Task: estimate the optB86b-vdW result for Hg6S2Te3Se in P1 (remark: doubtful: it includes the strain energy of another functional's geometry).
Answer: formation enthalpy -0.11 eV atom⁻¹